{"compound": "silanol-terminated SiO2 (α-cristobalite, (101) face) with 4.9 single ≡Si–OH sites per nm²", "system": "B atom (in a molecule with no bond to the surface; bonded to 3 O) of intact adsorbed B(OMe)3, coverage 0.61 per nm²", "method": "r²SCAN ΔSCF on r²SCAN+rVV10 geometries", "remark": "its lab check passed, but had no case like this", "binding energy Eb of the boron 1s level with respect to the vacuum level of the surface without adsorbates (calibrated to one measured line) [eV]": 198.64}
{"compound": "clean Mo(110) surface", "system": "band of the antisymmetric C-H stretch of CH3 bonded to N (2 modes per cell) at the reacting site before the step NMe2* → MeN=CH2* + H* (earlier: NMe2 is adsorbed alone), 1.1 nm² cell", "method": "GGA-PBEsol", "remark": "not checked against measurements", "infrared band strength per cell for out-of-plane polarisation [km/mol]": 1.5}
{"compound": "intermediate of the gas-phase ligand exchange Pt(CH3)2(cod) + SiH(CH3)3 → PtH(CH3)(cod) + Si(CH3)4", "system": "singlet, whose only reacting bonds are the old Pt-C and the new Pt-H; cod: 1,5-cyclooctadiene", "method": "PBE0-D3(BJ)//ωB97X-D3(BJ)", "remark": "not checked against measurements", "H − H(separated reactants) at 298 K [kJ/mol]": 11.1}
{"compound": "β-Ga2O3", "space_group": "C2/m, #12", "system": "Ni at an interstitial site, charge +2, 2 unpaired electrons", "method": "r²SCAN", "dNN(Ni–O) [Å]": 1.91, "k_stretch(Ni–O) for the nearest O [eV/Å²]": 10.1, "distance from Ni to each of its 2nd to 3rd closest O neighbors [Å]": 1.99, "radial force constant kr between Ni and each of the 2nd to 3rd closest neighbouring O atoms [eV/Å²]": 6.3, "4th to 5th shortest Ni–O interatomic distance [Å]": 2.09, "Ni–O stretching force constant for the 4th to 5th nearest O atoms [eV/Å²]": 3.1}
{"compound": "Co(CO)4 adsorbed on Si-terminated CoSi2(111) precovered with 8.1 H per nm²", "system": "1.12 nm² cell", "method": "optB88-vdW//rev-vdW-DF2", "remark": "the same calculation in rev-vdW-DF2 missed its lab check on clean surfaces; the layer has a lower arrangement that the search missed", "Ead (negative = bound) [eV]": -1.84, "ΔE_ads relative to the clean surface (positive = weaker adsorption) [eV]": -0.03}
{"compound": "Ga1 N1", "system": "Ir at an interstitial site, charge 0, spin 1/2, about Cs symmetry, nucleus: N with 4 Ga at 1.91 to 2.06 Å and 1 Ir at 2.44 Å, 2.44 Å from the atom with the most spin", "method": "PBEsol on HSE06 geometries", "isotropic hyperfine parameter A_iso of ¹⁴N [MHz]": 1.38, "nitrogen-14 anisotropic hyperfine parameter (A∥ − a)/2 [MHz]": 2.69, "¹⁴N NQCC [MHz]": -0.69, "spin-up minus spin-down electron count in the atom's Voronoi cell [electrons]": 0.054}
{"compound": "pristine Al(111) after an uptake of 7.3 O atoms nm⁻²", "system": "recoil ejection of Al from the surface, kick along the outward normal to the Al atom, which has 8 Al-Al and 2 Al-O bonds to the surface and lies 0.70 Å below the highest atom, 0.83 nm² cell at 0 K", "method": "r²SCAN molecular dynamics", "remark": "this method missed its lab check on differences between elements' cohesive energies; from the kinematics of one elastic head-on hit from behind, so not a sputtering threshold", "kinematic minimum of the He ion energy for producing the threshold recoil [eV]": 15.3, "kinematic minimum of the Ne ion energy for producing the threshold recoil [eV]": 7.04, "kinematic minimum of the Ar ion energy for producing the threshold recoil [eV]": 7.16, "kinematic minimum of the Kr ion energy for producing the threshold recoil [eV]": 9.35, "kinematic minimum of the Xe ion energy for producing the threshold recoil [eV]": 12.2, "threshold incident electron energy Eth for knock-on ejection [keV]": 78.7}
{"compound": "a-C:H with 36 at.% H (modeled as C96H54)", "system": "reaction C=C + NH3 → C(NH2)-CH of one molecule with one C=C bond, at one 1.34 Å bond picked as typical, with the attacked C bonded to 1 H and 2 C, and the double bond's other C to 3 C at angles of 117° and 126° to the bond", "method": "PBE0-D3(BJ) on r²SCAN+rVV10 geometries", "remark": "the glass is a bond-switching model", "calculated Γ-point band gap of the cell before the molecule is introduced [eV]": 3.67, "calculated zone-centre energy gap of the cell before the neighbouring molecule reacts [eV]": 3.78, "calculated supercell bandgap at the Γ point in the transition state [eV]": 2.55, "calculated Γ–Γ gap of the periodic cell in the product configuration [eV]": 3.81}
{"compound": "rutile SnO2", "space_group": "P42/mnm, #136", "system": "Ta-for-Sn substitution paired with an Al-for-Sn substitution, charge +1, spin 1/2, about Cs symmetry, nucleus: Ta with 6 O at 1.92 to 2.06 Å, part of the defect, 4.7 Å from the atom with the most spin", "method": "DD-PBE0 on HSE06 geometries", "spin-up minus spin-down electron count in the atom's Voronoi cell [electrons]": 0.000}
{"compound": "gaseous WCl5(NMe3)⁺", "system": "singlet, cation of: pentachloro(trimethylamine)tungsten", "method": "ωB97X-D3(BJ)", "W Hirshfeld charge [e]": 0.62, "lowest Hirshfeld partial charge on any Cl atom [e]": 0.00, "maximum Cl partial atomic charge (Hirshfeld) [e]": 0.06, "Hirshfeld charge on the trimethylamine ligand [e]": 0.33}
{"compound": "a free-standing (111) film of 6 cation layers cut from monoclinic (P21/c) Hf0.5Zr0.5O2", "system": "Hf and Zr in alternate planes, bare, doped with 2 La for Hf and 1 O vacancy per 49 Å² cell, dopants in the outermost cation layer", "method": "r²SCAN+rVV10", "remark": "not checked against measurements", "mean La ECoN": 5.9, "average bond length around lanthanum [Å]": 2.428, "average Bader charge of La [e]": 2.17, "minimum La–La separation [Å]": 3.88, "minimum La–oxygen vacancy separation [Å]": 2.05, "average change in bond vectors far from the dopants [Å]": 0.01}
{"compound": "alpha-Al2O3", "space_group": "R-3c, #167", "system": "Hf-for-Al substitution paired with a Ge-for-Al substitution, charge +1, spin 1/2, about C3 symmetry, nucleus: O with 1 Ge at 1.83 Å and 3 Al at 1.88 to 2.05 Å, 1.83 Å from the atom with the most spin, mean of 3 alike", "method": "HSE", "remark": "this charge is never the stable one", "¹⁷O principal hyperfine coupling constant (smallest in magnitude) [MHz]": -54.6, "principal component of A(¹⁷O) with the second-largest magnitude [MHz]": -54.8, "¹⁷O A-tensor eigenvalue of largest magnitude [MHz]": -87.7, "core-polarisation term of the isotropic ¹⁷O HFCC [MHz]": 7.79}